First-principles data

Crystal & Case & Functional & Remark & Solution energy (taking up α-cristobalite and NH3 and giving off β-Ga2O3 and H2O) [eV per Si] & ΔE$_{vac}$(doped) − ΔE$_{vac}$(undoped) with ΔE$_{vac}$ taken as dopant-side face minus far face [eV] \\
\hline
substrate-free (100) film of beta-Ga$_{2}$O$_{3}$ (C2/m) made up of 6 cationic layers & indexed on a 12.2 × 3.0 × 5.8 Å cell, 2×1 cell, bare, doped with 1 Si for Ga and 1 N for O per 35 Å² cell, dopants in the second cation layer & PBEsol on r2SCAN+rVV10 geometries & not checked against measurements & 1.772 & -0.63 \\